First-principles data

LDA run on trigonal CaBa2Se3 (space group P-3m1) finished: B_0 = 47 GPa
r²SCAN+SOC run on tetragonal SnZnTi2 (space group P4/mmm) finished: DOS within ~0.2 eV of E_F = 0.905 states/eV per atom, ⟨v_F⟩ = 2.848 10⁵ m/s
PET-OMAD-S (machine-learned potential) run on rhombohedral CuBeP (space group R-3m) (remark: without LO-TO splitting) finished: highest Γ-point phonon frequency = 472 cm-1
LDA run on rhombohedral SrCs2S2O8 (space group R-3m) finished: formation energy from the elements = -2.41 eV atom⁻¹
r²SCAN+D3(BJ)-ATM run on cubic Cs2GeCl6 (space group Fm-3m) finished: average electronic part of the relative permittivity = 2.827, n_∞ (orientational average) = 1.681, extraordinary minus ordinary refractive index = 0.000; vs measured: refractive index = 1.68 (I1_1, at 589 nm)
MS1 run on monoclinic Sn2TiSe6 (space group C2/m), -3% equibiaxial strain in (001), other strain components zero finished: DOS within ~0.2 eV of E_F = 0.140 states/eV per atom
r²SCAN run on tetragonal Bi2CdSrCs2 (space group P-4m2) finished: directionally averaged hole effective mass (harmonic mean) = 0.604 m₀
SevenNet-0 (machine-learned potential) run on rhombohedral Cu5W (space group R32) finished: V/N = 12.8 Å³ per atom
MACE-MPA-0 (machine-learned potential) run on trigonal Lu2LaNO2 (space group P-3m1) finished: lowest zone-center optical phonon frequency (negative if imaginary) = 88.62 cm-1
GFN1-xTB (tight binding) run on monoclinic AgBrCl (space group P21/m) (remark: doubtful: it relaxed to a cell whose proportions differ from the given one's by over 8%) finished: DOS within ~0.2 eV of E_F = 0.777 states/eV per atom, Hill shear modulus = 8.37 GPa, E_Hill = 22.79 GPa, Hill-averaged Poisson ratio = 0.361
GGA-PBEsol run on trigonal Zn7CdS7Se (space group P3m1) (remark: without LO-TO splitting) finished: highest Γ-point phonon frequency = 335 cm-1
r²SCAN+SOC run on RbSnH2 (space group C2) finished: formation energy from the elements = -0.15 eV atom⁻¹